Calculated properties

Formula, System, Functional, Remark, Distance from the attacked Sc to the leaving O [Å], Distance from the attacked Sc to the molecule's F [Å], Distance from the molecule's F to the transferred H [Å], Distance from the leaving O to the transferred H [Å]
Sc2O3 (amorphous), "reaction Sc-O + HF → Sc-F + H-O of one molecule with one Sc-O bond, at one 2.03 Å bond picked as typical, with the attacked Sc bonded to 6 O, and the leaving O to 4 Sc at angles of 92°, 98° and 119° to the bond, in the product", r2SCAN+rVV10, a learned potential made the glass; other bonds change too; the molecule falls apart with no barrier; the attacked bond doesn't fully break, 2.11, 2.41, 2.56, 1.05